MgSc₃O (Cmcm)
functional: SevenNet-l3i5 (machine-learned potential)
remark: doubtful: it relaxed to a cell whose proportions differ from the given one's by over 8%
E_f: -1.24 eV atom⁻¹

tetrabromogermane (I-42m), at 3 GPa
functional: rVV10
conduction-band effective mass: 0.73 m_0